| crystal | system | theory | remark | result |
|---|---|---|---|---|
| gas-phase proton-transfer reaction Al(CH3)3 + CH3CH2OH → Al(CH3CH2O)(CH3)2 + CH4 | - | r2SCAN-D4//ωB97X-D3(BJ) | - | reaction enthalpy at 298 K -150.5 kJ/mol |
| reaction Pt(CH3)2(CO)2(g) + SiH3N(CH3)2(g) → Pt(N(CH3)2)(CH3)(CO)2(g) + SiH3CH3(g) (ligand exchange) | - | CCSD(T)//ωB97X-D3(BJ) | not checked against measurements | reaction enthalpy at 298 K 51.2 kJ/mol |
| gas-phase ligand-exchange reaction WH2Cl3 + AlH3 → WH3Cl2 + AlH2Cl | - | PBE0-D3(BJ)//ωB97X-D3(BJ) | not checked against measurements; a structure keeps a stray imaginary mode; strong spin-orbit coupling is left out | reaction enthalpy at 298 K -55.6 kJ/mol |
| gas-phase ligand exchange WH2Cp2 + SiH3N(CH3)2 → WH(N(CH3)2)Cp2 + SiH4 | - | ωB97M-V//ωB97X-D3(BJ) | not checked against measurements | reaction enthalpy at 298 K 74.5 kJ/mol; Gibbs energy of reaction at 100 °C and 1 bar 86.4 kJ/mol; Gibbs energy of reaction at 200 °C and 1 bar 89.7 kJ/mol; Gibbs energy of reaction at 300 °C and 1 bar 92.9 kJ/mol; Gibbs energy of reaction at 400 °C and 1 bar 96.1 kJ/mol |
| gas-phase protolysis AlH(CH3CH(CH3)O)(CH3) + H2 → AlH2(CH3CH(CH3)O) + CH4 | - | r2SCAN-D4//ωB97X-D3(BJ) | - | reaction enthalpy at 298 K -6.8 kJ/mol |
| gas-phase protonolysis MoO2F2 + HN(CH3)2 → MoO2(N(CH3)2)F + HF | - | PW6B95-D3(BJ)//ωB97X-D3(BJ) | the same calculation in ωB97M-V missed its lab check on transition metals' reaction enthalpies | reaction enthalpy at 298 K 12.5 kJ/mol |
| gas-phase oxidative addition of CH3CH2I to (acetylacetonato)(1,5-cyclooctadiene)rhodium, giving Rh(C2H5)(acac)(cod)I | acac: acetylacetonate, cod: 1,5-cyclooctadiene | r2SCAN-D4//ωB97X-D3(BJ) | the same calculation in ωB97M-V missed its lab check on transition metals' reaction enthalpies | reaction enthalpy at 298 K 3.2 kJ/mol |
| gas-phase protonolysis WO2Cl2 + (CH3)2NNH2 → WO2(CH3N(CH3)NH)Cl + HCl | - | ωB97M-V//ωB97X-D3(BJ) | this method missed its lab check on transition metals' reaction enthalpies | reaction enthalpy at 298 K -7.5 kJ/mol; Gibbs energy of reaction at 100 °C and 1 bar 4.1 kJ/mol; Gibbs energy of reaction at 200 °C and 1 bar 7.2 kJ/mol; Gibbs energy of reaction at 300 °C and 1 bar 10.2 kJ/mol; Gibbs energy of reaction at 400 °C and 1 bar 13.1 kJ/mol |